Simulation summary

With HISS, we obtain for N on O's site with added F near the interface of amorphous SiO2 on amorphous InGaZnO4 (model 2) (6.4 Å into the amorphous InGaZnO4 from interface 1) (remark: one site in one model; a nearby site is lower; a lower state of another sort isn't counted; includes a wider rearrangement of the stack; not checked against measurements) a binding energy with respect to atomic F (positive = exothermic binding), q = +1 → +1 of 3.44 eV.